Computed values

delta′-LiAl<sub>3</sub> (Pm-3m) was studied in AM05, where its lattice constant a equals 3.995 Å. In the lab, it shows a = 4.01 Å (δ' (L1_2), precipitate in Al-Li alloys).